* Cu3PSe4 (I-42m): LDA+U (remark: doubtful) m_e* 0.10 m_e
* K2HgBr3Cl (Cm): DFT-LDA (remark: doubtful: it relaxed to a cell whose proportions differ from the given one's by over 8%) m_e* 0.31 m_e
* KRb2BP2 (I4/mmm): DFT (PBEsol) m_e* 0.44 m_e
* Au2GeSe3 (Cc): SCAN+rVV10 (remark: doubtful) m_e* 0.95 m_e
* YIn2AlN4 (Pm): DFT (PBEsol) m_e* 0.14 m_e
* AsPO4 (Cmcm): DFT (PBEsol) m_e* 1.15 m_e
* Mg6Te5S (P31m): TPSS m_e* 0.21 m_e
* Ba2YAlO5 (Imma): SCAN+rVV10 m_e* 0.59 m_e
* ordered AlAs0.4Sb0.6 (R3m): r2SCAN-L m_e* 0.13 m_e
* SrCaAlNbO6 (F-43m): r2SCAN meta-GGA m_e* 0.91 m_e
* AsSeCl (P3m1): r2SCAN+D3(BJ) m_e* 0.30 m_e
* K3Bi3TeS2Se3 (Cm): DFT-LDA m_e* 0.17 m_e
* Lu2S2Te (Immm): AK13 (remark: doubtful) m_e* 0.47 m_e
* AlB4N5 (I-4m2): r2SCAN meta-GGA m_e* 0.49 m_e
* Na2PbSnCl6 (R3): DFT (PBEsol) (remark: doubtful) m_e* 1.02 m_e
* Ca3MgPNI2 (Pm): r2SCAN meta-GGA m_e* 0.50 m_e
* Sn3N4 (R-3m): HSE06 hybrid DFT m_e* 0.13 m_e
* MgSnTeO6 (P312): DFT (PBEsol) m_e* 0.31 m_e
* Cs2SeF2Br4 (I4/mmm): rMS-RPBEl m_e* 1.22 m_e
* Ba3ZrSn2O9 (P-3m1): DFT (PBEsol) m_e* 0.33 m_e
* Ca2CdSO6 (R-3): DFT (PBEsol) m_e* 0.51 m_e
* InAl4P3Bi2 (R3m): AK13 m_e* 0.18 m_e
* PbLaKSeTe2 (Cmcm): r2SCAN meta-GGA m_e* 1.38 m_e
* In6Te3SeS2 (P1): rVV10 m_e* 0.18 m_e